Simulation summary

We ran r²SCAN with half a core hole on an O atom (neighbours Zn at 1.88 Å (which has 3 O), Ga at 1.97 Å (4 O), Zn at 2.04 Å (4 O), Zn at 2.07 Å (4 O); 2.38 Å from the defect) at an O vacancy (charge +2; the missing O was bonded to 1 Ga and 3 Zn; nearest metals Ga at 2.1 Å, Zn at 2.4 Å, Zn at 2.4 Å, Zn at 2.6 Å and Zn at 2.9 Å) in non-crystalline In–Ga–Zn oxide with [In]:[Ga]:[Zn] = 1:3:6 (1 eV broadening, energy scale calibrated to ZnO's measured peak) (remark: not checked against measurements; a learned potential made the glass; includes a lasting rearrangement of the glass) and found that its X-ray absorption cross-section σ at O K-edge peak 1 of 2 is 0.98 Mb and its O K-edge XANES peak height (absolute cross section, 2nd of 2 peaks) is 1.30 Mb.
We ran r²SCAN with a full core hole on an O atom (neighbours Zn at 2.01 Å (which has 4 O), Zn at 2.03 Å (4 O), In at 2.14 Å (5 O), In at 2.22 Å (5 O)) in amorphous In-Ga-Zn oxide (In:Ga:Zn = 1:1:4) (defect-free, quenched sample 1, 1 eV broadening, energy scale calibrated to ZnO's measured peak) (remark: not checked against measurements; a learned potential made the glass) and found that its X-ray absorption cross-section σ at O K-edge peak 1 of 2 is 1.20 Mb and its O K-edge XANES peak height (absolute cross section, 2nd of 2 peaks) is 0.32 Mb.
When an O atom (neighbours In at 2.09 Å (which has 6 O), In at 2.15 Å (6 O), In at 2.18 Å (6 O), In at 2.32 Å (6 O)) in amorphous-phase In2O3 (defect-free, quenched sample 2, 1 eV broadening, energy scale calibrated to ZnO's measured peak) is calculated with r²SCAN with a full core hole (remark: not checked against measurements; a learned potential made the glass), the X-ray absorption cross-section σ at O K-edge peak 1 of 2 is 1.05 Mb and the O K-edge XANES peak height (absolute cross section, 2nd of 2 peaks) is 0.93 Mb.
When an O atom (neighbours Zn at 1.98 Å (which has 4 O), In at 2.06 Å (5 O), In at 2.09 Å (6 O)) in non-crystalline In–Ga–Zn oxide with [In]:[Ga]:[Zn] = 2:1:1 (defect-free, quenched sample 2, 1 eV broadening, energy scale calibrated to ZnO's measured peak) is calculated with LAK with a full core hole on r²SCAN geometries (remark: not checked against measurements; a learned potential made the glass), the X-ray absorption cross-section σ at O K-edge peak 1 of 2 is 0.87 Mb and the O K-edge XANES peak height (absolute cross section, 2nd of 2 peaks) is 0.75 Mb.
We ran r²SCAN with half a core hole on an O atom (neighbours Zn at 1.94 Å (which has 4 O), Zn at 2.08 Å (6 O), In at 2.10 Å (6 O), Zn at 2.13 Å (5 O)) in amorphous-phase InGaZnO4 (defect-free, quenched sample 7, 1 eV broadening, energy scale calibrated to ZnO's measured peak) (remark: not checked against measurements; a learned potential made the glass) and found that its X-ray absorption cross-section σ at O K-edge peak 1 of 3 is 1.05 Mb, its O K-edge XANES peak height (absolute cross section, 2nd of 3 peaks) is 0.99 Mb and its peak absorption cross section σ_peak at the oxygen K edge (3rd peak out of 3) is 0.95 Mb.
We ran r²SCAN with a full core hole on an O atom (of a hydroxyl; neighbours In at 2.13 Å (which has 6 O), In at 2.25 Å (6 O), In at 2.34 Å (6 O); H at 1.008 Å; 1.01 Å from the defect) at interstitial H (charge +1; as a hydroxyl; nearest metals Zn at 2.2 Å, In at 2.6 Å, In at 2.7 Å, In at 2.8 Å and In at 2.9 Å) in non-crystalline In–Ga–Zn oxide with [In]:[Ga]:[Zn] = 10:1:1 (1 eV broadening, energy scale calibrated to ZnO's measured peak) (remark: not checked against measurements; a learned potential made the glass) and found that its X-ray absorption cross-section σ at O K-edge peak 1 of 2 is 0.87 Mb and its O K-edge XANES peak height (absolute cross section, 2nd of 2 peaks) is 1.19 Mb.
When an O atom (neighbours Ga at 1.87 Å (which has 4 O), Ga at 1.91 Å (4 O), Ga at 1.94 Å (4 O); 2.06 Å from the defect) at an O vacancy (charge +2; the missing O was bonded to 3 Ga; nearest metals Ga at 1.9 Å, Ga at 2.0 Å, Ga at 2.1 Å, Ga at 2.7 Å and Ga at 2.9 Å) in amorphous-phase Ga2O3 (1 eV broadening, energy scale calibrated to ZnO's measured peak) is calculated with LAK with a full core hole on r²SCAN geometries (remark: not checked against measurements; a learned potential made the glass), the X-ray absorption cross-section σ at O K-edge peak 1 of 2 is 1.30 Mb and the O K-edge XANES peak height (absolute cross section, 2nd of 2 peaks) is 0.84 Mb.
We ran LAK with a full core hole on r²SCAN geometries on an O atom (of a hydroxyl; neighbours Ga at 1.85 Å (which has 4 O), In at 2.11 Å (6 O); H at 1.003 Å; 1.0 Å from the defect) at interstitial H (charge +1; as a hydroxyl; nearest metals Ga at 2.5 Å, Ga at 2.5 Å, In at 2.6 Å, Ga at 2.9 Å and Ga at 3.3 Å) in non-crystalline In–Ga–Zn oxide with [In]:[Ga]:[Zn] = 1:2:1 (1 eV broadening, energy scale calibrated to ZnO's measured peak) (remark: not checked against measurements; a learned potential made the glass) and found that its X-ray absorption cross-section σ at O K-edge peak 1 of 3 is 0.69 Mb, its O K-edge XANES peak height (absolute cross section, 2nd of 3 peaks) is 1.84 Mb and its peak absorption cross section σ_peak at the oxygen K edge (3rd peak out of 3) is 0.48 Mb.
When an O atom (neighbours Zn at 1.90 Å (which has 4 O), In at 2.12 Å (5 O), Zn at 2.17 Å (5 O), In at 2.18 Å (6 O)) in amorphous In-Zn oxide (In:Zn = 1:3) (defect-free, quenched sample 3, 1 eV broadening, energy scale calibrated to ZnO's measured peak) is calculated with r²SCAN with half a core hole (remark: not checked against measurements; a learned potential made the glass), the X-ray absorption cross-section σ at O K-edge peak 1 of 4 is 1.05 Mb, the O K-edge XANES peak height (absolute cross section, 2nd of 4 peaks) is 0.97 Mb, the peak absorption cross section σ_peak at the oxygen K edge (3rd peak out of 4) is 0.54 Mb and the O K-edge XAS peak cross-section (peak 4 of 4) is 0.51 Mb.
We ran r²SCAN with half a core hole on an O atom (neighbours In at 2.12 Å (which has 5 O), In at 2.16 Å (6 O), In at 2.25 Å (6 O), In at 2.37 Å (6 O)) in non-crystalline In–Ga–Zn oxide with [In]:[Ga]:[Zn] = 4:2:3 (defect-free, quenched sample 1, 1 eV broadening, energy scale calibrated to ZnO's measured peak) (remark: not checked against measurements; a learned potential made the glass) and found that its X-ray absorption cross-section σ at O K-edge peak 1 of 2 is 1.07 Mb and its O K-edge XANES peak height (absolute cross section, 2nd of 2 peaks) is 0.91 Mb.
When an O atom (neighbours Zn at 1.87 Å (which has 4 O), In at 2.03 Å (5 O), In at 2.14 Å (6 O); 2.9 Å from the defect) at an O vacancy (charge +2; the missing O was bonded to 2 In and 1 Ga; nearest metals In at 2.2 Å, Ga at 2.5 Å, Zn at 3.2 Å, Zn at 3.3 Å and In at 3.3 Å) in non-crystalline In–Ga–Zn oxide with [In]:[Ga]:[Zn] = 5:1:6 (1 eV broadening, energy scale calibrated to ZnO's measured peak) is calculated with r²SCAN with a full core hole (remark: not checked against measurements; a learned potential made the glass; includes a lasting rearrangement of the glass), the X-ray absorption cross-section σ at O K-edge peak 1 of 3 is 0.87 Mb, the O K-edge XANES peak height (absolute cross section, 2nd of 3 peaks) is 0.63 Mb and the peak absorption cross section σ_peak at the oxygen K edge (3rd peak out of 3) is 0.52 Mb.
When the mean spectrum of 8 random O atoms in non-crystalline In–Ga–Zn oxide with [In]:[Ga]:[Zn] = 5:1:3 (defect-free, quenched sample 4, 1 eV broadening, energy scale calibrated to ZnO's measured peak) is calculated with LAK with a full core hole on r²SCAN geometries (remark: not checked against measurements; a learned potential made the glass), the X-ray absorption cross-section σ at O K-edge peak 1 of 2 is 0.92 Mb and the O K-edge XANES peak height (absolute cross section, 2nd of 2 peaks) is 0.75 Mb.